Computed values

## the aqueous cleavage of the Si-O bond of Si(OH)3-OSi(OH)3 (a cluster model of SiO2) by OH⁻, 1 further explicit water, etchant at 1 mol/L, associative path
r2SCAN-D4/SMD//B3LYP-D4 results
remark: this method missed its lab check; the change with temperature is unreliable; with so few waters the separated reactants lie too high, so the etchant seems too reactive
log10 k (Eyring, per bond, k in s⁻¹, 80 °C, 1 M etchant): 4.7

## rs-Al₀.₇₅Sc₀.₂₅N with 12.5% Ge and 4.17% charge-compensating vacancies on the cation sites, 0 GPa, Al₂₈Sc₁₂Ge₆N₄₈ quasirandom supercell, single configuration
HSE06 on r2SCAN+rVV10 geometries results
remark: not checked against measurements
valence band offset relative to the wurtzite phase (anion-aligned): 0.11 eV
conduction band minimum relative to that of the wurtzite phase, anion-aligned: -0.48 eV

## cubic C (Fd-3m), (111) ISF, ε∥ = +2% (biaxial, in-plane, tension positive)
DFT-r2SCAN results
expansion normal to the fault plane: 0.064 Å

## amorphous Si3N4 with 4.3 NH2 and 4.3 NH per nm², surface N atom (bonded to H and 2 Si; 3.5 Å below the adsorbate-free surface's top heavy atom) beside reacted MoF6 (split into F5Mo (on N) and F (on Si)), coverage 0.86 per nm²
r2SCAN+rVV10 results
remark: one small patch, and a learned potential made the glass; the surface is metastable, as it has a lower form; other products may be lower
N-H bond distance: 1.02 Å
N-Si bond distance: 1.74 Å

## Ru (P63/mmc), Y on Ru's site at the basal ⟨a⟩ edge dislocation, Burgers vector 1/3⟨11-20⟩, line along ⟨1-100⟩, glide plane (0001), one defect per 9.3 Å of line
r2SCAN on PBEsol geometries results
remark: this method missed its lab check in other metals
dislocation binding energy Eb (Eb > 0 means attraction): 3.26 eV

## 3C-SiC, interstitial Si, polytype 3C, defect charge +1, total spin 1/2, point group close to Cs
PBEsol on HSE06 geometries results
remark: this charge is never the stable one; the state is in doubt
total spin population on the C atoms: 0.34 electrons
total spin population on the Si atoms: 0.66 electrons

## the aqueous equilibrium [Cu(H2PO4)(H2O)4]⁺ + H2PO4⁻ ⇌ [Cu(H2PO4)2(H2O)3] + H2O, ligand, in any protonation state: phosphate
ωB97M-V/SMD//B3LYP-D4 with 12 explicit outer waters results
remark: this method missed its lab check; the method's mean absolute error on like measurements is 1.8 log units
lg K for complex formation at 25 °C: 2.9
standard reaction Gibbs energy at 25 °C: -16.5 kJ mol⁻¹

## single B dopant replacing a host atom 1.5 Å under the W(100) surface, B does not stay on-site when relaxed
rev-vdW-DF2 results
vertical position of B above the clean surface's outermost atoms: -2.34 Å
distance of B from the ideal lattice position: 0.86 Å
B–W nearest-neighbour distance: 2.29 Å
net Bader charge of B: -0.83 e
maximum relaxation distance of any host atom: 1.06 Å

## amorphous HfO₂ surface with an OH density of 6.7 nm⁻², reaction Hf(NMe2)4 → HfC8H24N4(H)* (in which the surface's O-H bond parts, with what it took from the surface in brackets; Hf(NMe2)4 = tetrakis(dimethylamido)hafnium) at a full inhibitor layer of hexanethiol (bound by HexSH + OH* → C6H13S* + H2O; 4.2 per nm²), less one molecule per cell,, 1.19 nm² slab cell, gas phase at 10 Pa
transition-state theory on optB88-vdW//r2SCAN+rVV10 results
remark: not checked against measurements; from a constrained structure, not a true saddle; one patch of a glass that a learned potential made; the reference layer relaxed to a lower form; the top may be a constrained point on the way into the layer; with estimated vibrations
Arrhenius Ea of the reaction from the adsorbed state at 250 °C: 0.42 eV
log10[k(250 °C)/s⁻¹] for the adsorbed precursor state reacting: 8.0
log10 of the rate constant of the reverse reaction in s⁻¹ at 250 °C: 11.9
log10 of forward reaction events per site per second at 250 °C, disregarding the reverse reaction: 2.1

## clean Si(001)-2×1, reaction PH3(g) → PH2* + H* (dissociative adsorption) at neighbouring atoms of two dimers in one row (bare Si and bare Si), 2.36 nm² cell
rev-vdW-DF2//r2SCAN+rVV10 results
remark: not checked against measurements
precursor-state adsorption energy before reaction (negative = bound): -1.14 eV

## amorphous SiO2 with 4.1 OH per nm², band of the umbrella of SiH3 bonded to O (one mode per cell) at the reacting site after the step O-H* + SiH3(NiPr2) → O-SiH3* + HNiPr2, 1.5 nm² cell
DFT-PBEsol results
remark: such values missed their lab check in r2SCAN+rVV10; one small patch, and a learned potential made the glass; the product may have lower forms
harmonic vibrational frequency: 930 1/cm

## gas-phase proton-transfer reaction MoF₆ + HI → MoF₅I + HF
transition-state theory with Eckart tunneling on r2SCAN-D4//ωB97X-D3(BJ) results
remark: the same calculation in ωB97M-V missed its lab check on rates
base-10 logarithm of the limiting high-pressure rate constant k∞ in cm³ molecule⁻¹ s⁻¹ at 100 °C: -25.3
base-10 logarithm of the limiting high-pressure rate constant k∞ in cm³ molecule⁻¹ s⁻¹ at 200 °C: -22.7
base-10 logarithm of the limiting high-pressure rate constant k∞ in cm³ molecule⁻¹ s⁻¹ at 300 °C: -20.9
base-10 logarithm of the limiting high-pressure rate constant k∞ in cm³ molecule⁻¹ s⁻¹ at 400 °C: -19.6